h-BN [P63/mmc], Be on B's site next to a vacancy of N, at the measured lattice, charge +2
functional: r²SCAN
remark: such values missed their lab check
N 1s initial-state CLS (binding-energy scale, perfect-crystal reference) of one atom at a distance of 1.8 Å from the defect centre: 1.73 eV
N 1s initial-state CLS (binding-energy scale, perfect-crystal reference) of one atom at a distance of 2.2 Å from the defect centre: 0.29 eV
N 1s initial-state CLS (binding-energy scale, perfect-crystal reference) of one atom at a distance of 2.3 Å from the defect centre: 2.13 eV
N 1s initial-state CLS (binding-energy scale, perfect-crystal reference) of one atom at a distance of 2.7 Å from the defect centre: 3.55 eV
nitrogen 1s initial-state core-level shift (CLS) in binding energy with respect to the pristine crystal, for the one atom with the lower value among 2 inequivalent types 3.0 Å from the center of the defect: 0.31 eV
initial-state N 1s core-level binding energy shift relative to the pristine crystal for an atom 3.0 Å from the defect center (higher value of 2 inequivalent site types at that distance): 3.09 eV

AlN, nearest-neighbor Y_Al–Nᵢ pair, defect charge of -3
functional: r²SCAN
remark: such values missed their lab check
N 1s initial-state CLS (binding-energy scale, perfect-crystal reference) of one atom at a distance of 3.8 Å from the defect centre: -0.76 eV